Calculated properties

crystal, system, method, ⁶⁹Ga nuclear quadrupole coupling eQV_zz/h [MHz], η, integrated spin magnetization in the atom's Voronoi volume [electrons], s-orbital spin population in the atom's PAW sphere [electrons], p contribution to the site's PAW-sphere spin magnetisation [electrons], d-orbital spin population in the atom's PAW sphere [electrons]
monoclinic Ga₂O₃, "rhodium replacing gallium (Rh_Ga), charge +1, spin 1/2, on the Ga site with 6 O at a mean 2.00 Å, about Cs symmetry, nucleus: Ga with 4 O at 1.82 to 1.90 Å, 3.34 Å from the atom with the most spin", HSE06 hybrid DFT, 21.1, 0.17, 0.004, 0.001, 0.003, 0.001